crystal & space group & system & functional & result \\
\hline
V2CoIrSi2 & P-4m2 & under uniaxial strain of +1% in the [110] direction & r²SCAN & volume 14.4 Å³/atom \\
ordered PbZnSe0.5Te1.5 & Pmm2 & - & GGA-PBEsol & volume 26.6 Å³/atom \\
Hf4RuAg3 & P4/mmm & - & revTPSS & volume 18.4 Å³/atom \\
ScNiC2 & P4/nmm & - & vdW-DF3-opt1 & density of states within about 0.2 eV of the Fermi level 0.421 states/eV per atom \\
C6H22Cl4N2Sn & P-1 & - & DSH & computed smallest direct gap 7.706 eV \\
ordered Cd0.25Mg0.75O & Pmm2 & - & GGA-PBEsol & mean electron effective mass 0.29 m_e \\
LuScO3 & R3c & - & MACE-MPA-0 (machine-learned potential) & elastic constant C44 86.21 GPa; highest zone-centre vibration of the computed cell 604.4 cm⁻¹; Poisson's ratio (Hill average) 0.282; longitudinal speed of sound in a polycrystal 6.231 km/s; transverse speed of sound in a polycrystal 3.435 km/s; elastic Debye temperature 488.4 K \\
TaV2Si6 & C222 & -1.5% biaxial strain parallel to (001) & r²SCAN & volume 12.9 Å³/atom \\
LaCuO3 & R-3c & -2% uniaxial strain along [0001] & SevenNet-l3i5 (machine-learned potential) & energy relative to the unstrained cell 2.524 meV/atom; uniaxial stress, positive in tension -3.423 GPa \\
Ca8Co & Fm-3m & - & PET-OMat-S (machine-learned potential) & bulk modulus 20 GPa \\
Pt2Mo-type VNi2 & Immm & applied [010]–[100] shear of +3% & HSE & computed band gap 0.00 eV \\
Cd3STe2 & Imm2 & - & HSE & computed band gap 1.41 eV \\